Relaxed structures from a DFT study of interstitial Cu at the Ga core of the perfect 60° dislocation in GaAs (F-43m)

They can include metastable forms and reference structures, such as a clean host or a free molecule. Learned potentials proposed many of the starting structures, and made any amorphous part.

The defect in the dipole's cell (As288CuGa288, charge +1), relaxed in r2SCAN:
577
Lattice="18.9511 -19.7375 -0.8986 22.6495 19.7375 0.508 0 0 16.0337" pbc="T T T"
As 24.813 -0.412 -0.236
Ga 25.279 -2.845 -0.074
As 22.998 -3.711 0.013
Ga 18.329 -2.878 -0.002
Ga 23.169 -6.175 0.135
As 16.096 -3.755 0.087
As 20.65 -16.859 0.211
Ga 23.029 -16.029 0.208
As 23.19 -13.561 0.237
As 25.604 -10.279 0.23
Ga 20.925 -9.455 0.223
As 20.866 -6.993 0.164
As 27.959 -6.925 0.2
Ga 16.265 -6.194 0.225
As 30.347 -3.426 0.167
Ga 16.13 -16.032 0.27
As 16.278 -13.579 0.329
Ga 25.553 -12.774 0.251
Ga 18.582 -12.74 0.267
As 18.622 -10.285 0.269
Ga 27.946 -9.45 0.261
Ga 30.297 -5.984 0.273
Ga 14.069 -9.479 0.388
As 14.01 -7.058 0.392
Ga 11.644 -3.02 0.419
As 11.137 -0.645 0.389
As 11.785 -10.287 0.514
Ga 32.893 -2.719 0.486
Ga 9.474 -6.37 0.624
As 7.162 -7.05 0.728
As 9.47 -3.988 0.747
As 40.434 -0.435 0.664
As 33.512 -0.307 0.736
Ga 35.928 0.454 0.693
As 36.466 2.874 0.839
Ga 5.172 -2.858 0.878
Ga 1.205 0.443 1.049
Ga 32.14 3.975 1.009
Ga 34.446 7.046 0.962
As 5.71 -0.442 1.075
Ga 8.134 0.326 1.069
As 8.823 2.74 1.139
As 29.902 3.115 1.147
As 32.132 6.362 1.062
As 11.317 5.994 1.246
Ga 27.561 7.078 1.242
Ga 29.814 10.281 1.166
Ga 11.355 3.441 1.264
Ga 13.651 6.918 1.326
As 13.66 9.443 1.271
As 27.522 9.496 1.26
Ga 16.006 10.269 1.348
Ga 25.333 13.588 1.343
Ga 25.441 3.747 1.414
As 18.403 6.153 1.407
As 25.313 6.19 1.354
Ga 20.709 6.984 1.404
As 20.669 9.445 1.377
Ga 22.974 10.282 1.353
As 23.029 12.738 1.382
As 16.069 12.758 1.352
Ga 18.431 13.557 1.398
As 25.505 16.04 1.422
As 14.444 -0.546 1.545
As 16.249 2.835 1.461
As 23.206 2.866 1.504
Ga 18.549 3.688 1.491
As 18.635 16.021 1.454
Ga 21.009 16.866 1.466
As 21.354 -0.437 1.749
Ga 16.67 0.387 1.667
Ga 23.604 0.43 1.732
As 28.26 -0.325 1.776
As 19.512 -3.717 2.025
Ga 21.78 -2.873 1.989
As 26.555 -3.656 2.054
Ga 14.93 -2.93 2.074
Ga 28.964 -2.694 2.057
Ga 30.275 0.914 2.072
Ga 19.543 -16.022 2.224
Ga 22.039 -12.74 2.242
As 22.087 -10.273 2.231
Ga 24.414 -9.467 2.221
As 17.417 -7.014 2.23
As 24.355 -6.988 2.168
Ga 19.693 -6.171 2.161
Ga 26.67 -6.179 2.151
As 17.206 -16.879 2.261
As 19.71 -13.565 2.264
Ga 15.184 -12.727 2.347
As 29.131 -10.333 2.272
Ga 17.483 -9.459 2.278
As 31.486 -6.891 2.299
As 15.199 -10.293 2.377
Ga 12.869 -6.265 2.414
As 12.748 -3.853 2.402
Ga 10.639 -9.52 2.541
Ga 33.869 -6.13 2.456
As 34.044 -3.643 2.482
As 10.613 -7.123 2.6
Ga 36.485 -2.856 2.566
As 36.983 -0.426 2.685
Ga 39.367 0.426 2.678
Ga 6.074 -6.208 2.756
Ga 8.461 -3.097 2.793
Ga 32.581 0.737 2.781
As 6.159 -3.777 2.857
Ga 35.467 3.795 2.863
As 35.541 6.215 2.945
As 2.273 -0.415 3.048
As 33.174 3.091 2.982
As 9.047 -0.729 3.096
Ga 4.651 0.434 3.078
As 5.207 2.861 3.108
Ga 7.654 3.612 3.138
Ga 30.997 7.118 3.09
As 30.965 9.518 3.148
Ga 28.76 3.909 3.169
As 7.76 6.107 3.162
As 28.717 6.314 3.229
Ga 10.141 6.867 3.23
As 12.666 2.701 3.307
As 24.112 9.457 3.35
Ga 12.499 10.309 3.258
Ga 26.394 10.307 3.28
As 26.426 12.742 3.33
Ga 13.146 0.23 3.428
As 26.594 2.92 3.425
Ga 14.985 3.633 3.422
As 14.878 6.121 3.354
As 21.881 6.162 3.413
Ga 17.205 6.965 3.398
Ga 24.159 7.009 3.363
As 17.181 9.443 3.362
Ga 19.511 10.264 3.382
As 19.575 12.729 3.4
Ga 21.905 13.565 3.396
Ga 24.438 16.889 3.442
As 19.761 2.861 3.521
Ga 22.033 3.708 3.494
As 22.103 16.023 3.462
Cu 28.315 -4.605 3.595
As 17.894 -0.445 3.719
Ga 20.149 0.415 3.714
Ga 27.028 0.508 3.739
As 24.81 -0.422 3.781
As 22.992 -3.709 4.026
Ga 18.33 -2.878 4.008
Ga 25.281 -2.855 4.031
As 16.097 -3.755 4.096
As 20.649 -16.86 4.221
Ga 23.029 -16.03 4.217
As 23.188 -13.562 4.247
As 25.594 -10.283 4.242
Ga 20.925 -9.455 4.234
As 20.864 -6.994 4.176
As 27.932 -6.96 4.243
Ga 16.265 -6.194 4.234
Ga 23.163 -6.17 4.162
As 30.366 -3.377 4.203
Ga 16.134 -16.028 4.279
As 16.279 -13.577 4.338
Ga 25.552 -12.782 4.262
Ga 18.583 -12.74 4.277
As 18.622 -10.285 4.278
Ga 27.959 -9.545 4.267
Ga 30.366 -6.024 4.3
Ga 14.069 -9.479 4.397
As 14.01 -7.058 4.401
Ga 11.644 -3.02 4.427
As 11.137 -0.645 4.393
As 11.785 -10.287 4.522
Ga 33.055 -2.705 4.511
Ga 9.474 -6.37 4.632
As 7.161 -7.05 4.736
As 40.434 -0.434 4.675
As 33.528 -0.282 4.75
Ga 35.946 0.464 4.703
As 9.47 -3.988 4.755
As 36.47 2.882 4.849
Ga 5.171 -2.858 4.887
Ga 32.139 3.975 5.018
Ga 34.446 7.046 4.971
As 5.708 -0.442 5.084
Ga 8.132 0.325 5.077
Ga 1.205 0.442 5.059
As 8.823 2.739 5.148
As 32.132 6.361 5.071
As 29.902 3.114 5.155
Ga 29.814 10.281 5.175
Ga 11.355 3.44 5.274
As 11.316 5.995 5.259
Ga 13.651 6.915 5.335
Ga 27.561 7.078 5.251
As 13.661 9.441 5.285
As 27.522 9.497 5.269
Ga 25.44 3.749 5.424
As 18.403 6.153 5.416
As 25.312 6.192 5.363
Ga 20.709 6.984 5.413
As 20.669 9.445 5.386
Ga 16.007 10.267 5.359
Ga 22.974 10.282 5.362
As 23.029 12.738 5.391
As 16.071 12.757 5.365
Ga 18.434 13.558 5.408
Ga 25.333 13.589 5.351
As 25.505 16.04 5.431
As 16.249 2.835 5.47
As 23.206 2.866 5.514
Ga 18.549 3.688 5.5
As 18.633 16.022 5.47
Ga 21.009 16.867 5.477
As 14.444 -0.545 5.554
Ga 16.67 0.386 5.676
Ga 23.606 0.43 5.745
As 21.355 -0.437 5.76
As 28.268 -0.346 5.787
As 19.509 -3.717 6.037
Ga 21.778 -2.876 6.002
As 26.603 -3.659 6.063
Ga 14.93 -2.93 6.082
Ga 28.951 -2.746 6.145
Ga 30.271 0.908 6.07
Ga 19.543 -16.022 6.234
As 22.09 -10.271 6.24
Ga 24.418 -9.459 6.244
As 17.416 -7.014 6.239
As 24.37 -6.982 6.179
Ga 19.691 -6.17 6.173
Ga 26.689 -6.146 6.228
As 17.207 -16.879 6.27
As 19.711 -13.564 6.273
Ga 22.04 -12.737 6.253
As 29.123 -10.327 6.315
Ga 17.482 -9.459 6.288
As 31.484 -6.889 6.345
Ga 15.183 -12.727 6.357
As 15.199 -10.294 6.386
Ga 12.869 -6.265 6.423
As 12.748 -3.853 6.41
Ga 10.64 -9.52 6.55
Ga 33.871 -6.127 6.467
As 34.048 -3.643 6.546
As 10.613 -7.123 6.609
Ga 36.486 -2.856 6.588
As 36.982 -0.425 6.7
Ga 39.366 0.426 6.69
Ga 6.074 -6.208 6.765
Ga 8.461 -3.097 6.801
Ga 32.571 0.739 6.804
As 6.159 -3.777 6.866
Ga 35.467 3.795 6.875
As 33.174 3.092 6.991
As 35.541 6.215 6.954
As 9.048 -0.729 7.103
As 2.273 -0.415 7.058
Ga 4.651 0.434 7.087
As 5.207 2.861 7.118
Ga 7.654 3.612 7.148
Ga 30.997 7.119 7.099
Ga 28.76 3.909 7.178
As 7.759 6.106 7.173
As 28.718 6.314 7.237
Ga 10.139 6.872 7.245
As 30.965 9.519 7.156
As 12.666 2.702 7.316
Ga 12.493 10.308 7.268
Ga 26.394 10.307 7.289
As 26.426 12.742 7.339
Ga 13.145 0.231 7.436
As 26.595 2.921 7.433
Ga 14.984 3.634 7.431
As 14.877 6.122 7.364
As 21.88 6.163 7.422
Ga 17.205 6.965 7.407
Ga 24.159 7.01 7.371
As 17.181 9.443 7.372
As 24.112 9.458 7.358
Ga 19.51 10.264 7.391
As 19.575 12.729 7.41
Ga 21.905 13.565 7.406
As 19.761 2.861 7.53
Ga 22.033 3.709 7.503
As 22.103 16.023 7.472
Ga 24.438 16.889 7.451
As 17.893 -0.445 7.729
Ga 20.15 0.415 7.723
Ga 27.037 0.509 7.739
As 24.819 -0.427 7.787
As 23.009 -3.708 8.028
Ga 18.328 -2.878 8.018
Ga 25.309 -2.86 8.039
As 16.095 -3.754 8.105
As 20.65 -16.859 8.23
Ga 23.029 -16.028 8.226
Ga 20.925 -9.453 8.243
As 20.866 -6.992 8.184
As 27.956 -6.922 8.235
Ga 16.264 -6.194 8.243
Ga 23.168 -6.171 8.169
As 30.338 -3.43 8.21
Ga 16.129 -16.032 8.288
As 16.278 -13.579 8.346
As 23.19 -13.56 8.256
Ga 25.553 -12.773 8.272
Ga 18.582 -12.74 8.285
As 18.623 -10.285 8.286
As 25.604 -10.279 8.253
Ga 27.945 -9.444 8.295
Ga 30.292 -5.982 8.305
Ga 14.069 -9.479 8.406
As 14.01 -7.058 8.41
Ga 11.644 -3.02 8.435
As 11.137 -0.645 8.402
As 11.785 -10.287 8.531
Ga 32.882 -2.723 8.522
Ga 9.474 -6.37 8.64
As 7.162 -7.049 8.744
As 40.434 -0.435 8.685
Ga 35.923 0.453 8.714
As 9.47 -3.988 8.763
As 33.507 -0.309 8.759
Ga 5.172 -2.858 8.896
As 36.465 2.874 8.858
Ga 32.139 3.976 9.027
Ga 34.446 7.047 8.98
As 5.71 -0.442 9.093
Ga 8.134 0.326 9.085
Ga 1.205 0.443 9.068
As 32.132 6.362 9.079
As 8.823 2.739 9.157
As 29.903 3.114 9.162
Ga 29.815 10.282 9.183
Ga 11.355 3.442 9.283
As 11.316 5.997 9.27
Ga 13.65 6.919 9.344
Ga 27.562 7.078 9.259
As 13.658 9.444 9.296
As 27.523 9.497 9.277
Ga 25.441 3.749 9.431
As 18.403 6.154 9.425
As 25.313 6.192 9.371
Ga 20.708 6.985 9.421
As 20.669 9.446 9.395
Ga 16.004 10.269 9.368
Ga 22.974 10.282 9.37
As 23.029 12.738 9.4
As 16.068 12.758 9.378
Ga 18.431 13.557 9.418
Ga 25.333 13.589 9.36
As 25.505 16.04 9.44
As 16.248 2.836 9.479
As 23.207 2.865 9.521
Ga 18.549 3.688 9.508
As 18.636 16.02 9.486
Ga 21.01 16.866 9.488
As 14.443 -0.545 9.562
Ga 16.669 0.387 9.684
Ga 23.611 0.427 9.747
As 21.358 -0.438 9.766
As 28.273 -0.351 9.79
As 19.515 -3.716 10.042
Ga 21.787 -2.877 10.003
As 26.603 -3.656 10.075
Ga 14.928 -2.929 10.091
Ga 28.945 -2.761 10.139
Ga 30.27 0.909 10.085
Ga 19.542 -16.022 10.242
As 22.091 -10.269 10.248
Ga 24.419 -9.455 10.246
As 17.417 -7.014 10.248
As 24.384 -6.978 10.182
Ga 19.692 -6.17 10.18
Ga 26.708 -6.137 10.211
As 17.205 -16.881 10.279
As 19.711 -13.564 10.282
Ga 22.04 -12.736 10.26
As 29.118 -10.321 10.311
Ga 17.483 -9.459 10.295
As 31.475 -6.885 10.33
Ga 15.183 -12.727 10.365
As 15.199 -10.294 10.394
Ga 12.869 -6.264 10.431
As 12.747 -3.852 10.419
Ga 33.854 -6.119 10.474
As 34.019 -3.634 10.525
Ga 10.64 -9.52 10.558
As 10.613 -7.122 10.617
Ga 36.459 -2.857 10.59
As 36.975 -0.428 10.706
Ga 39.36 0.425 10.697
Ga 6.075 -6.208 10.773
Ga 8.462 -3.096 10.81
Ga 32.571 0.737 10.808
As 6.16 -3.777 10.874
Ga 35.466 3.794 10.882
As 33.174 3.09 10.999
As 35.541 6.215 10.962
As 9.05 -0.729 11.111
As 2.275 -0.415 11.066
Ga 4.653 0.434 11.095
As 5.208 2.862 11.126
Ga 30.997 7.119 11.107
Ga 7.654 3.615 11.156
Ga 28.761 3.909 11.184
As 7.76 6.109 11.181
As 28.718 6.314 11.245
As 30.965 9.519 11.165
As 12.665 2.703 11.325
Ga 10.137 6.884 11.252
Ga 12.485 10.319 11.277
Ga 26.394 10.307 11.297
As 26.426 12.741 11.347
Ga 13.143 0.231 11.444
As 26.596 2.92 11.44
Ga 14.983 3.635 11.439
As 14.877 6.123 11.372
As 21.881 6.164 11.429
Ga 17.204 6.966 11.416
Ga 24.159 7.01 11.379
As 17.179 9.444 11.381
As 24.113 9.458 11.367
Ga 19.509 10.264 11.4
As 19.573 12.729 11.419
Ga 21.904 13.565 11.415
As 19.761 2.861 11.537
Ga 22.033 3.709 11.507
As 22.104 16.022 11.482
Ga 24.439 16.89 11.46
As 17.894 -0.445 11.735
Ga 20.15 0.415 11.727
Ga 27.037 0.507 11.737
As 24.819 -0.427 11.793
As 23.009 -3.707 12.036
Ga 18.33 -2.878 12.023
Ga 25.308 -2.863 12.024
As 16.097 -3.754 12.112
As 20.649 -16.859 12.237
Ga 23.029 -16.028 12.234
Ga 20.925 -9.453 12.25
As 20.87 -6.992 12.19
As 27.957 -6.921 12.233
Ga 23.173 -6.171 12.167
As 30.34 -3.43 12.207
Ga 16.128 -16.032 12.296
As 23.19 -13.56 12.263
Ga 25.553 -12.77 12.278
Ga 18.581 -12.74 12.293
As 18.623 -10.285 12.294
As 25.606 -10.277 12.257
Ga 27.95 -9.443 12.295
Ga 16.264 -6.194 12.251
Ga 30.297 -5.987 12.301
As 16.277 -13.579 12.354
Ga 14.069 -9.479 12.414
As 14.01 -7.058 12.418
Ga 11.643 -3.019 12.445
As 11.137 -0.645 12.413
As 11.786 -10.287 12.539
Ga 32.883 -2.73 12.521
Ga 9.474 -6.37 12.649
As 40.431 -0.435 12.691
Ga 35.92 0.452 12.72
As 7.162 -7.049 12.753
As 9.47 -3.988 12.772
As 33.506 -0.312 12.765
Ga 5.173 -2.858 12.904
As 36.465 2.873 12.865
Ga 32.14 3.975 13.034
Ga 34.446 7.047 12.988
As 5.712 -0.442 13.101
Ga 8.136 0.326 13.094
Ga 1.204 0.443 13.075
As 32.132 6.362 13.087
As 8.823 2.74 13.165
As 29.903 3.115 13.171
Ga 29.815 10.282 13.192
Ga 11.355 3.445 13.29
As 11.315 5.999 13.275
Ga 27.562 7.078 13.267
As 13.656 9.447 13.301
As 27.523 9.496 13.285
Ga 25.442 3.749 13.436
As 18.403 6.153 13.433
As 25.313 6.192 13.379
Ga 13.649 6.922 13.352
Ga 20.709 6.984 13.429
As 20.669 9.444 13.403
Ga 16.001 10.272 13.375
Ga 22.974 10.282 13.378
As 23.029 12.737 13.408
As 16.063 12.762 13.382
Ga 18.426 13.559 13.425
Ga 25.334 13.588 13.368
As 25.507 16.039 13.448
As 16.249 2.835 13.486
As 23.206 2.869 13.527
Ga 18.549 3.688 13.515
As 18.626 16.022 13.486
Ga 21.003 16.866 13.494
As 14.443 -0.545 13.57
Ga 16.669 0.387 13.691
Ga 23.606 0.434 13.745
As 21.356 -0.437 13.773
As 28.274 -0.35 13.793
Ga 21.782 -2.876 14.004
As 19.512 -3.717 14.05
As 26.611 -3.66 14.065
Ga 14.929 -2.93 14.099
Ga 28.951 -2.756 14.129
Ga 30.272 0.911 14.093
Ga 19.542 -16.022 14.249
Ga 24.419 -9.457 14.249
As 24.384 -6.979 14.187
Ga 19.692 -6.171 14.185
Ga 26.707 -6.142 14.206
As 17.205 -16.88 14.286
As 19.711 -13.564 14.29
Ga 22.04 -12.736 14.268
As 22.091 -10.27 14.256
As 29.118 -10.321 14.315
Ga 17.483 -9.459 14.303
As 17.417 -7.014 14.255
As 31.474 -6.883 14.336
Ga 15.183 -12.727 14.373
As 15.199 -10.294 14.402
Ga 12.869 -6.264 14.44
As 12.748 -3.852 14.427
Ga 33.855 -6.12 14.482
As 34.021 -3.635 14.529
Ga 10.64 -9.52 14.566
As 10.613 -7.122 14.626
Ga 36.461 -2.857 14.595
As 36.976 -0.428 14.712
Ga 39.361 0.425 14.704
Ga 6.075 -6.208 14.782
Ga 8.461 -3.096 14.819
Ga 32.574 0.738 14.81
As 6.16 -3.777 14.883
Ga 35.466 3.794 14.889
As 33.174 3.091 15.007
As 35.541 6.215 14.97
As 9.05 -0.729 15.121
As 2.275 -0.415 15.073
Ga 4.653 0.434 15.103
As 5.208 2.862 15.134
Ga 30.997 7.119 15.115
Ga 7.654 3.615 15.163
Ga 28.762 3.91 15.192
As 7.76 6.109 15.187
As 30.965 9.519 15.174
As 12.666 2.701 15.332
As 28.718 6.314 15.254
Ga 10.138 6.883 15.258
Ga 12.486 10.319 15.284
Ga 26.394 10.306 15.306
As 26.596 2.923 15.448
Ga 14.984 3.634 15.447
As 14.877 6.122 15.378
As 21.881 6.163 15.438
Ga 17.205 6.966 15.423
Ga 24.159 7.009 15.388
As 17.18 9.444 15.386
As 24.113 9.457 15.375
Ga 19.51 10.264 15.407
As 19.574 12.729 15.424
As 26.426 12.741 15.356
Ga 21.904 13.565 15.421
Ga 13.144 0.23 15.453
As 19.761 2.861 15.545
Ga 22.033 3.708 15.517
As 22.103 16.022 15.486
Ga 24.439 16.89 15.466
As 17.893 -0.445 15.744
Ga 20.149 0.415 15.735
Ga 27.036 0.51 15.733
